Simulation summary

Calculations on trigonal Se (P3₁21, no. 152) with rev-vdW-DF2 (remark: doubtful: it relaxed to a cell whose proportions differ from the given one's by over 8%) yield an effective mass of electrons of 0.10 m₀.
With r2SCAN+D3(BJ), we obtain for Cd₃Be₂STe₄ (Cm, no. 8) an effective mass of electrons of 0.17 m₀.
With MGGAC, we obtain for ZnAl₂S₄ (P-3m1, no. 164) an effective mass of electrons of 0.60 m₀.
Calculations on Ba2Sr2Se3Te (I4/mmm) (at 6 GPa) with LDA yield an effective mass of electrons of 0.32 m₀.
With r²SCAN, we obtain for BaSiP₂O₈ (C2/m, no. 12) an effective mass of electrons of 0.53 m₀.
Calculations on KCN₅O₂ (Cc, no. 9) with PBEsol (remark: doubtful) yield an effective mass of electrons of 5.52 m₀.
With rVV10, we obtain for C₁₇H₁₀N₅O₈Se₄ (P-1, no. 2) (remark: doubtful) an effective mass of electrons of 5.97 m₀.
Calculations on CSe₂ (Pbcn, no. 60) (pressurized to 6 GPa) with LDA yield an effective mass of electrons of 0.52 m₀.
With r2SCAN+D3(BJ), we obtain for C₇H₅Br₂NO₂ (P-1, no. 2) (-1% uniaxial deformation along [001]) (remark: doubtful) an effective mass of electrons of 5.62 m₀.
With PBEsol, we obtain for Mg10N4SeS3 (P1) an effective mass of electrons of 0.21 m₀.
With PBEsol, we obtain for Na₂ThSb₂ (P-3m1, no. 164) (shear strain of +1.5% between the [1-100] and [11-20] directions) (remark: doubtful) an effective mass of electrons of 0.50 m₀.
With PBEsol, we obtain for MgSiO₃ ilmenite an effective mass of electrons of 0.39 m₀.
With r2SCAN+D3(BJ), we obtain for SiCl2F3I (Cmce) (at 0.5 GPa) an effective mass of electrons of 1.65 m₀.
Calculations on C₈H₆N₂O₂Se₄ (P-1, no. 2) ((100) plane strained biaxially by +1.6%) with HSE06+D3(BJ) (remark: doubtful) yield an effective mass of electrons of 0.87 m₀.
With r²SCAN, we obtain for BaMgLa₂O₅ (Immm, no. 71) an effective mass of electrons of 0.85 m₀.
Calculations on V₄Co₅Sb₅ (I-4, no. 82) with PBEsol yield an effective mass of electrons of 1.08 m₀.